ωB97M-V/C-PCM//B3LYP-D4 run on wet-etch step in which aqueous F⁻ breaks the Sc-N bond of the ScN cluster model ScCl2(H2O)-NHSc(OH)2(H2O), 3 extra explicit H2O, [etchant] = 1 M, incoming ligand coordinates to the metal first (remark: this method missed its lab check; includes the metal's uptake of water; the metal may hold too few waters; forms with a further bridge, which can be much lower, were left out) finished: reactant-complex free energy at 25 °C, referenced to the free reactants = -130.8 kJ mol⁻¹, G_rel of the 1st TS (forming Sc–F bond, 25 °C, zero at separated reactants) = -93.1 kJ mol⁻¹, ΔG of the intermediate vs. separated reactants (bond intact, new ligand other than H2O on the metal, 25 °C) = -168.9 kJ mol⁻¹, ΔG(TS2, Sc–N cleavage + H transfer) vs. separated reactants at 25 °C = -93.4 kJ mol⁻¹, product-complex free energy at 25 °C, referenced to the free reactants = -221.6 kJ mol⁻¹
PBE0-D3(BJ)//ωB97X-D3(BJ) run on reactant complex of the gas-phase protolysis Ir(acac)(CO)2 + (CH3)2NNH2 → Ir(CH3N(CH3)NH)(CO)2 + Hacac, singlet; Hacac: acetylacetone (enol), acac: acetylacetonate (remark: not checked against measurements) finished: enthalpy minus the summed enthalpies of the isolated reactants, all at 298 K = -25.1 kJ mol⁻¹